Simulation summary

r2SCAN+rVV10 gives Sc2O3(110) (bixbyite structure) covered by Pt(111) (remark: this method failed a lab check: a work of adhesion's change between two substrates) an interface separation energy of 1.40 J/m², a work of adhesion (capped at twice the metal surface energy) of 1.40 J/m² and a Young–Dupré contact angle of 110 deg.

r2SCAN+rVV10 with HSE06 band edges predicts that Pm-3m SrZrO3(110) on F-43m AlAs(110) has an Ev(film) - Ev(substrate) of -2.92 eV and an Ec(film) - Ec(substrate) of -0.05 eV.

r2SCAN+rVV10 with HSE06 band edges predicts that Pca21 PtGeSe(010) on P4/nmm LaOF(001) has an Ev(film) - Ev(substrate) of 2.19 eV and an Ec(film) - Ec(substrate) of -3.30 eV.

r2SCAN+rVV10 predicts that Li2O(111) [Fm-3m] covered by CdTe(111)B [F-43m] has a work of separation per unit area of 0.53 J/m², a shortest interatomic distance across the interface of 2.14 Å and an interfacial dipole energy of 1.06 eV.

a dielectric-dependent hybrid + SOC predicts that PbTiO3/SrHf0.75Ge0.25O3 on SrTiO3(001) has an Ev(first layer) - Ev(second layer) of 1.329 eV, a theoretical Eg(first layer) of 2.410 eV and a theoretical Eg(second layer) of 6.415 eV.

a dielectric-dependent hybrid + SOC predicts that LaLu0.5Al0.5O3/KSb0.5Ta0.5O3, (001) orientation, at the in-plane lattice constant of GdScO3 (remark: this method failed a lab check: barrier for electrons) has an Ec(second layer) - Ec(first layer) of -2.022 eV.

r2SCAN with HSE06 band edges gives the Ca–GaP(100) interface (remark: this method failed a lab check: a barrier's change between two contacts on one III–V crystal; this method failed a lab check: a barrier's change between two nitrides or other such compounds on Si or Ge) a Schottky barrier to the conduction band of 0.70 eV and a Schottky barrier to the valence band of 1.54 eV.

r2SCAN+rVV10 with HSE06 band edges predicts that MgS(100) [Fm-3m] covered by Ca2Sn(001) [Pnma] has an Ev(film) - Ev(substrate) of 2.99 eV and an Ec(film) - Ec(substrate) of -0.46 eV.

DFT-r2SCAN predicts that amorphous Sc0.6Sn0.4O1.7 on 4H-SiC (remark: a learned potential made the glass) has a dielectric layer mass density of 4.615 g/cm3 and an insulator ε∞ of 3.820.

HSE06 + SOC gives CdS/Hg0.375Mg0.625S0.9375Te0.0625, (001) orientation, at the in-plane lattice constant of CdS an Ec(second layer) - Ec(first layer) of 0.137 eV, an Ev(first layer) - Ev(second layer) of -0.207 eV, a theoretical Eg(first layer) of 2.109 eV and a theoretical Eg(second layer) of 2.038 eV.

DFT-r2SCAN gives the Zr6FeAl2–6H-SiC(000-1) interface an interface energy of 1.50 J/m².

r2SCAN+rVV10 predicts that Re(0001) on HfO2(110) (polar orthorhombic hafnia structure) has an interface spacing of 1.41 Å.

r2SCAN with HSE06 band edges predicts that MoSi2 on InAlP2(001) (remark: this method failed a lab check: a barrier's change between two contacts on one III–V crystal; this method failed a lab check: a barrier's change between two nitrides or other such compounds on Si or Ge) has a Schottky barrier to the conduction band of 1.22 eV and a Schottky barrier to the valence band of 1.01 eV.

r2SCAN+rVV10 gives TeO2(100) (paratellurite structure) covered by Pt(111) (remark: this method failed a lab check: a work of adhesion's change between two substrates) an interface separation energy of 0.89 J/m², a work of adhesion (capped at twice the metal surface energy) of 0.89 J/m² and a Young–Dupré contact angle of 125 deg.

DFT-r2SCAN predicts that Bi in place of Ge at the interface of GaAs on Ge(001) (1.55×10¹⁴ per cm²) has a ΔE_seg (bulk Ge → interface) of -0.12 eV.

DFT-r2SCAN predicts that the Pt2Si–GaAs(110) interface has an interface energy of 0.81 J/m².